DFT results

r2SCAN run on monoclinic RuCo₂NiSi₈ (space group C2/m), +1% (100) biaxial strain finished: longest Co–neighbour distance in the first coordination sphere = 2.351 Å, perpendicular strain ε⊥ along the (100) normal = -0.891 %
PBEsol run on trigonal CdMn₂Te₃ (space group P3m1), +2% axial strain along [0001] at fixed cross-section finished: total magnetic moment per atom = 0.00 μB/atom